DFT results

the study of doping limits (r²SCAN, against HSE06's band edges) predicts that Ta2ThO7 [C2/m] has a depth of the n-type pinning level below the bottom of the conduction band of -0.54 eV and a Fermi-level limit for hole doping, measured upward from the top of the valence band of 1.70 eV.
r²SCAN+rVV10 predicts that the (520) surface of Mg [P4132] has a γ_surf of 0.8 J/m2. In the lab, Mg (P63/mmc) shows a mean surface energy of 0.79 J/m².